DFT results

With DD-r2SCAN, we obtain for Ga on P's site in zinc-blende InP [F-43m] (net spin 0 μB at charge +4 and 1 μB at charge +3, in a metastable form at charge +3) (remark: it has rearranged away from the named sites; one charge is never the lowest (negative U); such values missed their lab check) a classical (Franck-Condon) emission energy for radiative electron capture at charge +4 of 0.93 eV and a vertical hole photoionization energy of the defect in charge state +4 of 0.55 eV.

Calculations on the gas-phase ligand exchange SiH2I2 + SiH2Cl2 → SiH2ClI + SiH2ClI with PBE0-D3(BJ)//ωB97X-D3(BJ) (remark: not checked against measurements) yield an enthalpic barrier at 298 K from infinitely separated reactants along the singlet reaction path of 129.5 kJ mol⁻¹.

Calculations on Mg on Al's site in wurtzite AlN [P63mc] (charge -1, no free-carrier scattering, 1e20 defects/cm³) with HSE06 (partly with r2SCAN force constants) + T-matrix and Boltzmann transport (remark: the same calculation in r2SCAN missed its lab check on dopants that give free carriers; the defect's scattering is probably a little low) yield an avg. phonon-defect relaxation rate 1/τ_def (f = 2 THz) of 0.079 ns⁻¹, an avg. phonon-defect relaxation rate 1/τ_def (f = 3 THz) of 0.41 ns⁻¹, an avg. phonon-defect relaxation rate 1/τ_def (f = 4 THz) of 1.4 ns⁻¹, an avg. phonon-defect relaxation rate 1/τ_def (f = 6 THz) of 14 ns⁻¹, an avg. phonon-defect relaxation rate 1/τ_def (f = 8 THz) of 41 ns⁻¹ and an avg. phonon-defect relaxation rate 1/τ_def (f = 12 THz) of 25 ns⁻¹.

Calculations on the Langmuir–Hinshelwood step SiCH3(a) + H(a) → CH4(a) + Si(a) on the Si-terminated (011) face of PtSi (cell edges ordered b < a < c) with optB88-vdW//rev-vdW-DF2 (remark: not checked against measurements) yield a ΔrE for separately adsorbed species of 0.74 eV.

With transition-state theory on optB88-vdW//r2SCAN+rVV10 (no better than guessing on published processes), we obtain for the initial uptake of bis(cyclopentadienyl)ruthenium after the inhibitor (dimethylamino)trimethylsilane (100 Pa; a layer with a one-molecule gap in each cell wherever it stays, which leaves SiOCH with none) on bare Cu(111) vs. methylated amorphous SiO2 standing in for SiOCH, σ(Si-CH3) = 2.8 nm⁻², σ(OH) = 1.4 nm⁻² (under 10 Pa of precursor) (remark: r2SCAN+rVV10 missed its lab check on sticking probabilities; first steps on ideal surfaces, not a film's selectivity; one patch of a glass that a learned potential made; the slab may have a lower form; this approach missed its lab check on selectivity; uptake on Cu(111) may be too high; uptake on SiOCH may be too low) an orders of magnitude by which uptake on Cu(111) is faster than on SiOCH at 150 °C of 11.2, an orders of magnitude by which uptake on Cu(111) is faster than on SiOCH at 250 °C of 8.3 and an orders of magnitude by which uptake on Cu(111) is faster than on SiOCH at 350 °C of 6.5.

Calculations on the reaction Al(N(CH3)2)2(Cp)* → Al(N(CH3)2)(Cp)* + N(CH3)2* on Al-terminated θ-CuAl2(001) with r2SCAN+rVV10//rev-vdW-DF2 (remark: the same calculation in rev-vdW-DF2 missed its lab check) yield an activation energy (Ea) relative to the adsorbed reactant state of 0.87 eV and an apparent activation energy relative to the gas-phase reactant of -1.92 eV.

With rev-vdW-DF2//r2SCAN+rVV10, we obtain for the reaction SiMe2(NMe2)2 → C6H17N2Si* + H* (by C-H scission; SiMe2(NMe2)2 = bis(dimethylamino)dimethylsilane) on clean (111) facet of Cu (lateral cell area: 0.88 nm²) (remark: r2SCAN+rVV10 missed its lab check on barriers) an activation energy Ea referenced to the adsorbed state of 0.92 eV and a transition-state energy relative to the separated reactants of 0.15 eV.

With r2SCAN ΔSCF on r2SCAN+rVV10 geometries, we obtain for an N atom (in C4H12N2Ti; bonded to 2 C and Ti) of the adsorbed product of the step O-H* + O-Ti(NMe2)3* → (O)2Ti(NMe2)2* + HNMe2 (earlier: Ti(NMe2)4 binds at O-H and loses NMe2 as HNMe2) on hydroxylated (001) surface of anatase TiO2 with 4.7 terminal OH groups per nm² (adsorbate coverage of 0.78 per nm²) (remark: not checked against measurements; the real surface's full reconstruction is left out; the product may have lower forms) a ΔBE(N 1s) vs. N bonded to 2 C and Ti in Ti(NMe2)4(g) of 0.36 eV, an initial-state part of the N 1s shift (relative to N bonded to 2 C and Ti in gaseous Ti(NMe2)4) of 1.58 eV and a final-state (screening) part of the N 1s shift (relative to N bonded to 2 C and Ti in gaseous Ti(NMe2)4) of -1.22 eV.

With DD-r2SCAN, we obtain for a Ga substitutional on Hf (Ga_Hf) in monoclinic HZO [Pc, #7] (total magnetic moment 2 μB for q = +1 and 1 μB for q = 0, metastable configuration at q = 0) (remark: the same atoms are lower as another defect; such values missed their lab check) an energy of the effective phonon mode at charge +1, 1D configuration coordinate for the +1/0 transition of 27 meV, a relaxation energy in charge state 0, from the equilibrium geometry of charge state +1 of 1.28 eV, a Huang–Rhys factor S for relaxation in charge state 0 from the geometry of charge state +1 of 38, an energy of the effective phonon mode at charge 0, 1D configuration coordinate for the +1/0 transition of 29 meV and a 0 K emission peak width (FWHM) for capture of a CBM electron by the +1 charge state of 0.49 eV.

Calculations on wurtzite AlN with Mg on 8.33% of the cation sites and O on 8.33% of the anion sites (stress-free, one quasi-random Al44Mg4N44O4 cell) with r2SCAN+rVV10 yield a cell volume normalised by the number of cation sites of 20.98 Å³, a c/a lattice parameter ratio of 1.597 and a mean u parameter of 0.3828.

Calculations on the gas-phase reaction Ge(vinyl)4 → GeH(vinyl)3 + C2H2 with r2SCAN-D4//PBE0-D3(BJ) (remark: not checked against measurements; a lower saddle may have been missed) yield a one-step enthalpy of the transition state relative to the reactants at 298 K of 334.5 kJ mol⁻¹.

Calculations on gaseous MoO2Cl(NH2)⁺ (doublet, cation of: amidochlorodioxomolybdenum) with ωB97X-D3(BJ) yield a zero point energy (ZPE) of 0.876 eV, a lowest harmonic vibrational frequency of 19 cm-1 and a highest harmonic vibrational frequency of 3525 cm-1.

With DD-r2SCAN, we obtain for Cu on Ge's site in diamond-cubic Ge [Fd-3m] (net spin 1 μB at charge 0 and 2 μB at charge -1) (remark: the spin is unsure; depends on the cell's size; from an extrapolated curve; such barriers missed their lab check, and real ones can be far lower) a classical electron capture barrier at charge 0 from the configuration coordinate diagram of 1.53 eV and a classical hole capture barrier at charge -1 from the configuration coordinate diagram of 0.30 eV.

With r2SCAN+rVV10, we obtain for the etch step (*O)SiF3 + HF(g) + HF(g) → *OH + HF(g) + SiF4(g) (HF breaking the last Si-O back bond, with a second HF as the proton's relay; once the site has reacted with 2 HF) on a-SiO2 with 4.1 OH/nm² (reactant-state bonds at one Si centre: r(Si–F) = 1.56/1.57/1.57 Å, r(Si–O) = 1.60 Å, cell area = 1.45 nm²) (remark: not checked against measurements; one patch of a glass that a learned potential made; one site of one small amorphous model; the surface is metastable, as it has a lower form) a total adsorption energy of both molecules before reaction, negative if bound of -1.08 eV, a net reaction energy including product desorption, relative to the separated reactants of -0.03 eV, a reaction energy from the separated reactants to the separated products, at the best site found of -0.21 eV and an energy of the adsorbed products relative to the separated reactants, before desorption of -0.91 eV.

With DFT-r2SCAN, we obtain for an O atom (neighbours In at 2.09 Å (which has 5 O), In at 2.20 Å (6 O), In at 2.36 Å (5 O), In at 2.50 Å (6 O); 3.47 Å from the defect) at an O vacancy holding one H (charge 0; as H on metal; the missing O was bonded to 1 In, 1 Ga and 2 Zn; nearest metals Zn at 1.7 Å, In at 2.1 Å, Ga at 2.3 Å, Zn at 2.4 Å and In at 3.4 Å) in a-InGaZnO4 (cooling rate 270 K/ps) (remark: a learned potential made the glass; it may ionize in a larger cell; this form is never the stable one in HSE06) a site-projected s spin magnetisation (PAW sphere) of 0.005 electrons and a l = 1 projected spin population in the atom's PAW augmentation sphere of 0.042 electrons.

With DFT-r2SCAN, we obtain for an O atom (bonded to 2 In and 2 Ga; 3.74 Å from the defect) at an O vacancy holding one H (charge +1; as H on metal; the missing O was bonded to 1 In, 1 Ga and 1 Zn; nearest metals Ga at 1.7 Å, Zn at 1.9 Å, In at 2.9 Å, Zn at 3.5 Å and Ga at 3.5 Å) in amorphous In-Ga-Zn-O (In:Ga:Zn = 1:2:1) (remark: such values missed their lab check; a learned potential made the glass; includes a lasting rearrangement of the glass) a ¹⁷O quadrupolar coupling constant C_Q of 2.31 MHz and an asymmetry parameter η of the electric field gradient tensor of 0.58.

Calculations on wz-AlN with La on 8.33% of all cation sites, ordered into alternate cation layers along c (relaxed lattice, Al44La4N48 simulation cell, single ferroelectric domain) with r2SCAN+rVV10 yield an electronic (clamped-ion) part of the piezoelectric coefficient e33 of -0.54 C/m2, an e33, ionic part of 1.80 C/m2 and a clamped-ion C33 of 446 GPa.

Calculations on gaseous CH3C(CH2)CHCH with ωB97M-V//ωB97X-D3(BJ) (remark: not checked against measurements) yield an adiabatic electron affinity EA_ad of 1.12 eV.

With DFT-HSE06, we obtain for V_O near the a-SiO2/a-InGaZnO4 interface (3.2 Å deep in the a-SiO2 layer measured from interface 1, bonded to 2 Si) (remark: one site in one model; one charge is only metastable; includes a wider rearrangement of the stack; not converged with the cell's size; this method missed its lab check) a (+2/0) charge transition level above the VBM of amorphous SiO2 of 3.54 eV and a (+2/0) charge transition level below the CBM of amorphous SiO2 of 3.93 eV.

Calculations on A15 Mo3Ir (geometry optimized at the r²SCAN level) with DFT-PBEsol (remark: the lattice has imaginary phonons at 295 K in one or more functionals) yield a ballistic-limit conductance per cross-sectional area, current crossing the (001) plane of 0.816 ×10¹⁵ S/m², a ballistic-limit conductance per cross-sectional area, current crossing the (110) plane of 0.901 ×10¹⁵ S/m² and a ballistic-limit conductance per cross-sectional area, current crossing the (111) plane of 0.957 ×10¹⁵ S/m².

Calculations on an O substitutional on N neighboring an O substitutional on N (O_N–O_N) in cubic boron nitride [F-43m, #216] (minimum-energy configuration at every charge state) with DFT-r2SCAN (remark: the pair may not be bound; not checked against measurements) yield a lowest eigenvalue of the elastic dipole tensor in charge state +2, with the Fermi level at the VBM (positive for lattice expansion) of 3.1 eV, an elastic dipole P_mid (intermediate eigenvalue, positive for outward expansion of the crystal), charge +2, EF = VBM of 3.6 eV and a highest elastic dipole principal value for the defect with charge +2, Fermi level at the top of the valence band (expansion positive) of 4.3 eV.

Calculations on orthorhombic La2Ru3Ge5 [Ibam, #72] (after r2SCAN structural relaxation, unit cell with c < a < b) with LAK + Boltzmann transport with a constant mean free path (remark: the same calculation in r2SCAN missed its lab check; so anisotropic that a polycrystal's value can lie far from the mean) yield an effective carrier density derived from the magnitude of the averaged Hall coefficient at 295 K of 0.255 ×10²² cm⁻³ and a ratio of Hall mobility to mean free path (in nm) at 295 K of 3.09 cm² V⁻¹ s⁻¹.

With rev-vdW-DF2, we obtain for SiI4 adsorbed on Si-terminated ZrSi2(021) (axes c < a < b) (remark: some starts fell apart, so it may be short-lived) a ZPE change on adsorption of 0 eV, a Bader net charge Q_ads of -0.61 e, an adsorption-induced work function change at a coverage of one adsorbate per 0.92 nm² of 0.18 eV and a top harmonic vibrational frequency of the adsorbed species of 310 cm-1.

With DFT-HSE06, we obtain for interstitial oxygen in amorphous indium gallium zinc oxide (In:Ga:Zn = 2:3:1) (at a site where it rests at charge 0 as a peroxide ion, with O bonded to Ga at 2.11 Å, In at 2.20 Å, In at 2.54 Å, and O bonded to Ga at 2.16 Å, In at 2.17 Å, In at 2.48 Å, Fermi level at the conduction band minimum, against ½O2) (remark: a learned potential made the glass; not checked against measurements, and a related check on crystals missed; one site in one model; includes a lasting rearrangement of the glass) a defect formation energy, q = -2 of -1.52 eV.

Calculations on adsorbed layer of O atoms on Ir(211) (simulation cell of 1.09 nm² in the surface plane) with optB88-vdW//rev-vdW-DF2 yield an E_form per adsorbate (mean, 14.6 nm⁻², O2(g) reference) of -1.53 eV and an E_form per adsorbate (mean, 16.4 nm⁻², O2(g) reference) of -1.45 eV.

Calculations on the vanadium interstitial in silicon (charge 0, spin 5/2, about Td symmetry, nucleus: Si with 4 Si at 2.36 Å, 6.09 Å from the atom with the most spin, mean of 24 alike) with DFT-HSE06 (remark: the ground state is unsure; the isotropic part lacks core polarization) yield a ²⁹Si Fermi contact term of -2.08 MHz and a ²⁹Si dipolar hyperfine coupling T (A∥ = a_iso + 2T) of -0.14 MHz.

With LAK, we obtain for orthorhombic Y3AlC3 [Pmma, #51] (r2SCAN-optimized geometry with lattice parameters b < a < c) (remark: without dispersion, so weakly bound layers or chains may lie too far apart) a mean Fermi velocity vF of 5.37 ×10⁵ m/s.

With CCSD(T)//PBE0-D3(BJ), we obtain for the gas-phase reaction Zr(vinyl)Cl3 → ZrHCl3 + C2H2 (remark: not checked against measurements; the saddle lies below the separated products) a one-step enthalpy of the transition state relative to the reactants at 298 K of 165.3 kJ mol⁻¹.

Calculations on perovskite-phase SrTiO3 with 2 niobium substituted for titanium and 1 strontium vacancy for every 8 formula units (most favorable arrangement found, cell and ions relaxed, space group P2, referred to pseudo-cubic axes a ≤ b ≤ c) with DFT (LDA) (remark: not checked against measurements; the cell is polar, so this may be a frozen ferroelectric's response; omits the quantum motion that keeps real SrTiO3 non-polar; includes local shifts around the defects) yield an ionic polarisation using formal charges of 10.1 μC/cm².

With LAK on r2SCAN geometries, we obtain for InGaZnO4 (R3m) with W on 25% of the In sites (3.1×10²¹ cm⁻³) (crystal with Ga and Zn in separate layers, periodic array of neutral dopants, at the undoped r2SCAN lattice, no spin-orbit coupling) (remark: not checked against measurements; dopant states pin the Fermi level, so the carrier count is an estimate) a W contribution to the conduction band minimum of 15 % and an energy of the minority-spin conduction band edge relative to the majority-spin edge of 0.242 eV.

With B2GP-PLYP-D3(BJ)//ωB97X-D3(BJ), we obtain for the gas-phase dissociative ionization e⁻ + Hf(O)H2 → HfH2⁺ + O + 2 e⁻ (remark: not checked against measurements) a thermochemical threshold at 0 K of 15.01 eV.

Calculations on an isolated slab with 12 metal-atom layers built from bulk P21/c HfO2 in the (101) orientation (clean slab) with r2SCAN+rVV10 (remark: not checked against measurements; the k-mesh can miss a band edge) yield an ionization energy averaged over both surfaces of 6.30 eV, an average electron affinity (EA) of the top and bottom surfaces of 1.75 eV and a theoretical band gap Eg (counting any surface states) of 4.55 eV.